Formula & Method & Result \\
\hline
H|Si1Ge1|H at −2.8% strain with 12×10¹² electrons per cm² & our DFT code (LDA, charged gate) & Stark shift ΔE_g -58 meV; t_CET 1.63 nm \\
H–Si1Ge1Si1–H carrying 4×10¹² extra electrons per square centimeter under 0.5% tension & Quantum ESPRESSO (PBE, charged gate) & Stark shift ΔE_g -16 meV; gate bias (V_G) 1.39 V; t_CET 1.81 nm \\
CCH|Si1Ge4Si1|Cl at +0.5% strain with 4×10¹² holes per cm² & our DFT code (LDA, charged gate) & Stark shift ΔE_g -89 meV; gate bias (V_G) 1.01 V; t_CET 2.23 nm \\
H|Ge2|CH3 at +3% strain with 7.5×10¹² electrons per cm² & Quantum ESPRESSO (PBE, charged gate) & Stark shift ΔE_g -30 meV; gate bias (V_G) 0.975 V; t_CET 2.19 nm \\